Simulation summary

r2SCAN+rVV10//rev-vdW-DF2 run on Mo((CH3)3CN)(N(CH3)2)(ads) → Mo(N(CH3)2)(ads) + (CH3)3CN(ads) on Mo(110) (remark: this method puts whole depositions too far uphill) finished: reaction energy (each species adsorbed separately) = -0.03 eV
r2SCAN+rVV10 run on bare Ge(100), with buckled dimers (p(2×2)), reaction SiCl4 → SiCl3* + Cl*, 1.28 nm² cell (remark: not checked against measurements) finished: reaction energy (from the separated reactants to the adsorbed products) = -1.68 eV
rev-vdW-DF2 run on AlHF2(a) → AlF2(a) + H(a) on the Al-terminated (110) face of Al3Ti (remark: this method puts whole depositions too far uphill) finished: reaction energy (each species adsorbed separately) = 0.08 eV
rev-vdW-DF2 run on AlBrCl3(a) → AlBrCl2(a) + Cl(a) on the Al-terminated (110) face of Al3Ta (remark: this method puts whole depositions too far uphill) finished: reaction energy (each species adsorbed separately) = -0.18 eV
r2SCAN+rVV10//rev-vdW-DF2 run on dissociation of adsorbed SiH2I2 into adsorbed SiH2I and an adsorbed I atom on Ni-terminated δ-Ni2Si(100) (axes b < a < c) (remark: not checked against measurements; an adsorbate has partly split; a pose with a barely broken bond is lower) finished: reaction energy (each species adsorbed separately) = -1.24 eV
HSE06-D3(BJ)//r2SCAN+rVV10 run on amorphous SiO2 with 4.1 OH per nm², reaction O-H* + Ru(acac)3 → O-Ru(acac)2* + Hacac (Ru(acac)3 = tris(acetylacetonato)ruthenium) at a full inhibitor layer of acetic acid (bound by AcOH + OH* → C2H3O2* + H2O; 3.4 per nm²), 1.45 nm² cell (remark: not checked against measurements; one patch of a glass that a learned potential made; the slab has a lower form) finished: reaction energy (from the separated reactants to the adsorbed products) = 0.76 eV, reaction energy (from the separated reactants to the separated products) = 0.96 eV
rev-vdW-DF2//r2SCAN+rVV10 run on otherwise clean Si0.5Ge0.5(001)-2×1, strained to the lattice of Si (−2.0%), reaction H* + H* → H2(g) (recombinative desorption) at neighbouring atoms of two dimers in one row (Ge-H and Ge-H), 2.36 nm² cell (remark: not checked against measurements; a state with two lone dangling bonds may have a lower, spin-polarized form; one random arrangement of the alloy) finished: reaction energy (to the separated products) = 0.64 eV, reaction energy (to the adsorbed products, before desorption) = 0.58 eV, desorption energy of the gaseous product = 0.07 eV
r2SCAN+rVV10 run on otherwise clean Si(001)-2×1, with one Ga atom just under the site, reaction H* + H* → H2(g) (recombinative desorption) at neighbouring atoms of two dimers in one row (Si-H and Si-H), 2.36 nm² cell (remark: not checked against measurements; a bare dimer is flat rather than buckled in some state; other bonds change too) finished: reaction energy (to the separated products) = 1.96 eV
r2SCAN+rVV10//rev-vdW-DF2 run on reaction Ir(Me-amd)(CO)2* → Ir(CO)2* + Me-amd* on Al/Ir-terminated IrAl(110), Me-amd: N,N'-dimethylacetamidinate (remark: this method puts whole depositions too far uphill) finished: reaction energy (each species adsorbed separately) = -0.43 eV
HSE06-D3(BJ)//r2SCAN+rVV10 run on clean AlAs (110) facet, reaction Sn (adatom) + Al (top layer) → Sn (top layer) + Al (adatom) (an adatom's exchange into the top layer), 1.36 nm² cell (remark: not checked against measurements) finished: reaction energy = 0.61 eV
r2SCAN+rVV10 run on clean (0001) surface of cobalt, reaction [C4H9S]* + MoO2Cl2 → Cl* + [C4H9S]MoO2Cl* at a full inhibitor layer of butanethiol (bound by BuSH → C4H9S* + ½ H2; 6.1 per nm²), less one molecule per cell,, 1.47 nm² cell (remark: not checked against measurements) finished: reaction energy (from the separated reactants to the adsorbed products) = -1.98 eV, reaction energy (from the separated reactants to the separated products) = 0.85 eV
HSE06-D3(BJ)//r2SCAN+rVV10 run on amorphous Si2N2O (1.7 NH2/nm², 3.4 OH/nm², 3.4 NH/nm²), reaction O-H* + MoOCl4 → O-MoOCl3* + HCl, 1.18 nm² cell (remark: not checked against measurements; its edge-sharing tetrahedra may be unusually reactive; one patch of a glass that a learned potential made; the slab has a lower form) finished: reaction energy (from the separated reactants to the separated products) = -0.67 eV